Simulation summary

According to HSE06@PBE, a freestanding sheet of ZrTe2I2 has a CBM depth below vacuum of 3.81 eV.